## GeSi8C (space group R3m)
r2SCAN+SOC results
density of states N(E) averaged over approximately EF ± 0.2 eV: 0.035 states/eV per atom

## Ca2N2H (space group C2/c), on the lattice of Ba2N2H
DFT-PBEsol results
density of states N(E) averaged over approximately EF ± 0.2 eV: 0.607 states/eV per atom

## MgSc2Ru (space group P4/mmm)
DFT (LDA) results
density of states N(E) averaged over approximately EF ± 0.2 eV: 0.569 states/eV per atom
mean carrier speed at the Fermi energy: 3.309 10⁵ m/s

## MgHfPdIn (space group F-43m)
DFT-r2SCAN results
density of states N(E) averaged over approximately EF ± 0.2 eV: 0.392 states/eV per atom
Drude plasma energy ħω_p averaged over directions: 5.070 eV
ρ0λ averaged over transport directions: 13.97 10⁻¹⁶ Ω m²

## CaZn3Au4 (space group P4/mmm)
r2SCAN+D3(BJ)+SOC results
density of states N(E) averaged over approximately EF ± 0.2 eV: 0.303 states/eV per atom

## TlGe2Sb (space group I-42d)
DFT-r2SCAN results
density of states N(E) averaged over approximately EF ± 0.2 eV: 0.077 states/eV per atom

## PtNiAl2 (space group I-4m2)
DFT-r2SCAN results
density of states N(E) averaged over approximately EF ± 0.2 eV: 0.230 states/eV per atom
mean carrier speed at the Fermi energy: 8.015 10⁵ m/s
Drude plasma energy ħω_p averaged over directions: 5.644 eV
ħω_p,ab: 6.235 eV
Drude ħω_p (c-axis component): 4.219 eV
ρ0λ averaged over transport directions: 13.52 10⁻¹⁶ Ω m²

## Ta2WTiC4 (space group Cmmm)
DFT-PBEsol results
density of states N(E) averaged over approximately EF ± 0.2 eV: 0.311 states/eV per atom
GH: 228.1 GPa
VRH Young's modulus: 558.1 GPa
Voigt-Reuss-Hill Poisson ratio ν_VRH: 0.223
polycrystalline longitudinal sound velocity: 7.108 km/s
aggregate shear-wave velocity VS: 4.242 km/s

## ZrTiSe4 (space group P2/m), +1.5% equibiaxial strain in (100)
optB88-vdW results
remark: doubtful: the average over energy may be far from the value at the Fermi level itself, and can even change the other way
density of states N(E) averaged over approximately EF ± 0.2 eV: 0.218 states/eV per atom

## PdAuIn2 (space group P-3m1), +1.5% biaxial strain in the (0001) plane
DFT-HSE06 results
density of states N(E) averaged over approximately EF ± 0.2 eV: 0.365 states/eV per atom
mean carrier speed at the Fermi energy: 10.43 10⁵ m/s
strain energy Es: 3.981 meV per atom
mean biaxial stress (tension positive): 2.140 GPa

## BaGeAs (space group P-6m2)
MS2 results
remark: doubtful
density of states N(E) averaged over approximately EF ± 0.2 eV: 0.435 states/eV per atom
mean carrier speed at the Fermi energy: 6.482 10⁵ m/s

## YRhZn (space group Cmcm)
DFT-PBEsol results
density of states N(E) averaged over approximately EF ± 0.2 eV: 0.512 states/eV per atom
GH: 43.86 GPa
VRH Young's modulus: 116.6 GPa
Drude plasma energy ħω_p averaged over directions: 4.026 eV
ρ0λ averaged over transport directions: 15.63 10⁻¹⁶ Ω m²
Voigt-Reuss-Hill Poisson ratio ν_VRH: 0.329

## SrSi2 (space group P-3m1)
DFT-HSE06 results
density of states N(E) averaged over approximately EF ± 0.2 eV: 0.144 states/eV per atom

## TaN2F4 (space group P-1), fixed VN2F4 cell
r2SCAN+D3(BJ) results
density of states N(E) averaged over approximately EF ± 0.2 eV: 0.064 states/eV per atom

## BaSrPtSi (space group R3m), fixed BaSrPtGe cell
DFT-PBEsol results
density of states N(E) averaged over approximately EF ± 0.2 eV: 0.678 states/eV per atom
mean carrier speed at the Fermi energy: 2.542 10⁵ m/s
Drude plasma energy ħω_p averaged over directions: 2.197 eV
ħω_p,ab: 2.677 eV
ρ0λ averaged over transport directions: 48.61 10⁻¹⁶ Ω m²
(ρλ)_ab: 33.81 10⁻¹⁶ Ω m²

## BaAgSn (space group P-6m2)
DFT (LDA) results
remark: doubtful
density of states N(E) averaged over approximately EF ± 0.2 eV: 0.372 states/eV per atom